Simulation summary

CCSD(T)//ωB97X-D3(BJ) gives the gas-phase conversion of InCl3 to In(SiHCl2)Cl2 via silylation by SiH2Cl2 with release of HCl (remark: not checked against measurements; its basis overbinds saddles with such heavy atoms, so the barrier is probably too low) a H(TS) − H(separated reactants) at 298 K on the singlet (S = 0) surface of 154.6 kJ mol⁻¹.